DFT results

Within DFT-PBEsol, ordered Hg$_{0.2}$Zn$_{0.4}$Cd$_{0.4}$S$_{0.2}$Te$_{0.8}$ (P1, triclinic) is found to have a calculated bandgap of 0.45 eV. Within hybrid DFT (HSE06), A15 V$_3$Co (-2% biaxial strain in the (110) plane) is found to have a calculated bandgap of 0.00 eV. Within HSE06+D3(BJ), C$_{24}$H$_{16}$S$_2$ (P2$_1$, monoclinic) (at 1 GPa) (remark: doubtful: the cell isn't fully relaxed) is found to have a calculated bandgap of 2.40 eV. Ca$_2$Co$_2$Cu (Immm, orthorhombic) (spins up-up-down) was studied in HSE12s, where its calculated bandgap equals 0.00 eV. ordered Hf$_{0.5}$Zr$_{0.5}$Ta$_2$MoC$_3$ (Pm, monoclinic) (+0.75% biaxial strain in the (010) plane) was studied in DFT-PBEsol, where its calculated bandgap equals 0.00 eV. LaYO$_3$ (R$\bar{3}$, rhombohedral) (R-3 order with 61% unlike pairs) was studied in M06-2X (remark: doubtful: a label or description may not fit the structure that was computed), where its calculated bandgap equals 7.84 eV. Within hybrid DFT (HSE06), FePt$_3$ (I4/mmm, tetragonal) (+1.5% biaxial strain in the (001) plane, other dimensions held) is found to have a calculated bandgap of 0.00 eV. ordered In$_{0.8}$Al$_{0.2}$N (Cm, monoclinic) (-1.5% biaxial strain in the (001) plane, other dimensions held) was studied in hybrid DFT (HSE06), where its calculated bandgap equals 1.20 eV. YLu$_2$TaO$_7$ (Cmcm, orthorhombic) (+1.5% biaxial strain in the (001) plane) was studied in hybrid DFT (HSE06), where its calculated bandgap equals 5.01 eV. Within rMS-RPBEl, BaMoS3 (Pm-3m) is found to have a calculated bandgap of 0.00 eV. Within DFT-PBEsol, Ti2CrRh (P4/mmm) is found to have a calculated bandgap of 0.00 eV. MnAl (P4/mmm, tetragonal) (-1.5% uniaxial strain along [110]) was studied in DFT (r2SCAN), where its calculated bandgap equals 0.00 eV. Within DFT-PBEsol, Ge7Si (P-4m2) is found to have a calculated bandgap of 0.16 eV. Within PBEsol+DMFT, MnAu$_9$Ni$_2$ (P4/mmm, tetragonal) is found to have a calculated bandgap of 0.00 eV. Within GLLB-SC, Sc2GaF9 (P-3m1) (-3.6% uniaxial strain along [0001], other dimensions held) is found to have a calculated bandgap of 11.49 eV. TaNb$_2$MoCo$_8$ (P3m1, trigonal) was studied in hybrid DFT (HSE06), where its calculated bandgap equals 0.00 eV.